Compound	Symmetry	System	Method	Remark	Result
monoclinic InO₁₂P₂STa	Cc, no. 9	Ta-on-In antisite	r2SCAN with HSE06 band edges	further charges may be stable	no. of unpaired e⁻ (charge +2) 0.00; no. of unpaired e⁻ (charge +1) 1
RbC4N5	P21/c	S on N's site, site 4e at 0.12 0.63 0.91	r2SCAN with HSE06 band edges	further charges may be stable	no. of unpaired e⁻ (charge +1) 0.00; no. of unpaired e⁻ (charge 0) 1
BaAl(BO3)F2	P-62c	O vacancy	r2SCAN with HSE06 band edges	further charges may be stable	(2+/0) charge transition level above the VBM 3.90 eV; (2+/0) charge transition level below the CBM 4.41 eV; (0/-) charge transition level above the VBM 7.51 eV; (0/-) charge transition level below the CBM 0.79 eV; (-/2-) charge transition level above the VBM 7.86 eV; (-/2-) charge transition level below the CBM 0.44 eV
zinc-blende CdSe	F-43m	interstitial Se	r2SCAN+rVV10 with HSE06 band edges	-	no. of unpaired e⁻ (charge +1) 1; no. of unpaired e⁻ (charge 0) 0.00
hexagonal Ba₃FeN₃(0001) surface	P6₃/m, no. 176	Ba₃FeN₃ termination above Ba₃FeN₃, from the bulk band edges	DFT-r2SCAN	-	E_vac − E_CBM 1.87 eV
monoclinic C₇Y₄(010) surface	P2₁/c, no. 14	C termination above Y	DFT-r2SCAN	-	work function φ 4.63 eV
rhombohedral perovskite lanthanum gallate	-	interstitial H, growth conditions giving the lowest defect formation energy	r2SCAN with HSE06 band edges	-	formation energy in the +1 charge state with the Fermi level at the valence band maximum -1.17 eV; formation energy in the -1 charge state with the Fermi level at the valence band maximum 7.01 eV
Mg3ZnO4	Pmmm	Cl on O's site, site 2s at 0.5 0 0.24	r2SCAN with HSE06 band edges	-	(+/0) charge transition level above the VBM 4.85 eV; (+/0) charge transition level below the CBM 0.03 eV
Dy2ZnS4	Pnma	interstitial S, in the growth that favours it most	r2SCAN with HSE06 band edges	further charges may be stable	formation energy in the +4 charge state with the Fermi level at the valence band maximum -0.41 eV; formation energy in the +3 charge state with the Fermi level at the valence band maximum -0.20 eV; formation energy in the +2 charge state with the Fermi level at the valence band maximum -0.01 eV; formation energy in the +1 charge state with the Fermi level at the valence band maximum 0.42 eV; formation energy in the 0 charge state with the Fermi level at the valence band maximum 0.85 eV; formation energy in the -2 charge state with the Fermi level at the valence band maximum 5.05 eV
tetragonal AgInMg₂Se₄(001) surface	I-42m, no. 121	a half layer of Mg termination above 2 Se	r2SCAN+rVV10	-	energy of filled surface states above the top of the valence band 0.43 eV; mean of the two principal surface stresses (tension positive) -0.7 N/m
hexagonal Al₃Cu₂IrY₃(10-10) surface	P-62m, no. 189	Y termination above Cu	DFT-r2SCAN	-	outward shift δz of outer Y atoms with respect to mid-slab -0.12 Å
tetragonal AgIn₂PSe₂	I-4m2, no. 119	Cr at the In position	DFT-HSE06	-	(0/-) charge transition level above the VBM 0.67 eV; (0/-) charge transition level below the CBM 0.19 eV